Calculations on TiCuSi (space group P-62m) with DFT-r2SCAN yield a formation enthalpy of -0.55 eV/atom.

Calculations on NiAuSn4 (space group No. 123) with DFT-r2SCAN yield a formation enthalpy of -0.06 eV/atom.

Calculations on Ti4CrAl3 (space group No. 123) with DFT-r2SCAN yield a formation enthalpy of -0.29 eV/atom.

Calculations on ZrV3S6 (space group No. 182) with DFT-r2SCAN yield a formation enthalpy of -1.28 eV/atom.